Formula  Space group  System  Theory  Remark  Result
CuPt12Re3  P4/mmm  -  DFT-r2SCAN  -  density of states within about 0.4 eV of the Fermi energy 1.103 states/eV per atom; Hill shear modulus 100.6 GPa; Young's modulus E in the Hill approximation 270.0 GPa; C11 385.6 GPa; C12 241.1 GPa; C13 236.4 GPa
Co3Ni2RuSi4  P2/m  -  WC  -  density of states within about 0.4 eV of the Fermi energy 0.676 states/eV per atom
Ge2Ta  Pnma  -  WC  -  density of states within about 0.4 eV of the Fermi energy 0.468 states/eV per atom
As2CrPt3  Ibam  -  DFT-PBEsol  not the ground state  density of states within about 0.4 eV of the Fermi energy 0.627 states/eV per atom; spin polarization near the Fermi level -1.00 %; largest local spin magnetic moment μ_spin 1.753 Bohr magnetons
Y5Pb2O12  C2/m  -  BEEF-vdW  -  density of states within about 0.4 eV of the Fermi energy 0.830 states/eV per atom
B4Ta3W  P-1  -  DFT (LDA)  -  density of states within about 0.4 eV of the Fermi energy 0.284 states/eV per atom
Mo2PtSe8Ta  P2/m  -  DFT-HSE06  -  density of states within about 0.4 eV of the Fermi energy 0.395 states/eV per atom
MgRu3Ta8  P4/mmm  -  DFT (LDA)  -  density of states within about 0.4 eV of the Fermi energy 0.854 states/eV per atom
α-GeTa3  -  -  DFT-HSE06  -  density of states within about 0.4 eV of the Fermi energy 0.465 states/eV per atom
Al7Cu2Nb2Ta  Cm  -  DFT-PBEsol  -  density of states within about 0.4 eV of the Fermi energy 0.547 states/eV per atom
CuP3PbSi  Cm  -  OFR2  -  density of states within about 0.4 eV of the Fermi energy 0.225 states/eV per atom
CaPdSn  P21/c  -  AM05  -  density of states within about 0.4 eV of the Fermi energy 0.419 states/eV per atom
ordered Mo0.25W0.75Co2  P-4m2  -  DFT-PBEsol  -  density of states within about 0.4 eV of the Fermi energy 1.586 states/eV per atom; spin polarization near the Fermi level -5.44 %; largest local spin magnetic moment μ_spin 0.184 Bohr magnetons
TaNbS4  Pc  -  r²SCAN+D3(BJ)  doubtful: the cells may differ in a second way, such as a distortion that only some of them made, so their differences needn't come from the stated change  density of states within about 0.4 eV of the Fermi energy 0.635 states/eV per atom; total energy with respect to the Pm-ordered phase 2.554 meV per atom
InGa6Sb5As2  R3m  -  AM05  -  density of states within about 0.4 eV of the Fermi energy 0.049 states/eV per atom
CaCo6Hf4Mg3  Pm  -  DFT-HSE06  doubtful: the average over energy may be far from the value at the Fermi level itself, and can even change the other way  density of states within about 0.4 eV of the Fermi energy 0.491 states/eV per atom
TaTi3O8  R-3  -  DFT-r2SCAN  -  density of states within about 0.4 eV of the Fermi energy 0.417 states/eV per atom; spin polarization near the Fermi level 67.75 %; Hill shear modulus 89.48 GPa; Young's modulus E in the Hill approximation 240.9 GPa; C11 408.8 GPa; C12 209.4 GPa
CHfTa2  Cmcm  -  DFT (LDA)  -  density of states within about 0.4 eV of the Fermi energy 0.499 states/eV per atom
V2Te  C2/m  -  DFT-PBEsol  -  density of states within about 0.4 eV of the Fermi energy 0.764 states/eV per atom
AuBa2O6Y  P4/mmm  33% unlike-species pairs, P4/mmm ordering  TASK  -  density of states within about 0.4 eV of the Fermi energy 0.718 states/eV per atom
Al6AsN4P  P3m1  lattice parameters set to Ga6N4PAs values  N12  -  density of states within about 0.4 eV of the Fermi energy 0.123 states/eV per atom
CGe2Si11  Imm2  +1.6% isotropic strain within the (100) plane  DFT-r2SCAN  -  density of states within about 0.4 eV of the Fermi energy 0.042 states/eV per atom; ΔE vs. the undeformed cell 6.592 meV per atom; average of the two in-plane principal stresses (tension taken as positive) 3.459 GPa
Co3RuSi8  Cmmm  at a pressure of 4 GPa  DFT-r2SCAN  -  density of states within about 0.4 eV of the Fermi energy 0.372 states/eV per atom
O6Ru2V  P4_2/mnm  lattice parameters set to Ta2VO6 values  DFT-HSE06  -  density of states within about 0.4 eV of the Fermi energy 0.384 states/eV per atom
ordered La4PtSeTe0.5S1.5  C2/m  -2.25% isotropic strain within the (100) plane  DFT (LDA)  -  density of states within about 0.4 eV of the Fermi energy 0.634 states/eV per atom
Nb2ReSe8Sn  Cm  +2.25% strain along the [010] axis, no transverse cell relaxation  rev-vdW-DF2  doubtful: the average over energy may be far from the value at the Fermi level itself, and can even change the other way  density of states within about 0.4 eV of the Fermi energy 0.448 states/eV per atom
PtSe8Sn2V  P3m1  under uniaxial strain of +0.8% in the [0001] direction  r²SCAN+rVV10  -  density of states within about 0.4 eV of the Fermi energy 0.283 states/eV per atom; spin polarization near the Fermi level 68.35 %; largest local spin magnetic moment μ_spin 1.685 Bohr magnetons
LaSc2O4  Cmcm  -  r²SCAN-L  -  density of states within about 0.4 eV of the Fermi energy 0.278 states/eV per atom
Ir2Ni  Cmmm  -  DFT-r2SCAN  -  density of states within about 0.4 eV of the Fermi energy 1.049 states/eV per atom; spin polarization near the Fermi level -8.90 %; largest local spin magnetic moment μ_spin 0.698 Bohr magnetons
Co7Nb6  R-3m  lattice parameters set to Nb6Pd7 values  DFT-r2SCAN  -  density of states within about 0.4 eV of the Fermi energy 1.088 states/eV per atom; spin polarization near the Fermi level -8.89 %; largest local spin magnetic moment μ_spin 2.092 Bohr magnetons
Al6NiPtTi4  Imm2  under biaxial strain of +1% in the (001) plane, other dimensions fixed  DFT-PBEsol  -  density of states within about 0.4 eV of the Fermi energy 0.723 states/eV per atom; ΔE vs. the undeformed cell 2.910 meV per atom; average of the two in-plane principal stresses (tension taken as positive) 2.979 GPa
Al2CoNb  I4/mmm  spin polarisation off  WC  -  density of states within about 0.4 eV of the Fermi energy 1.146 states/eV per atom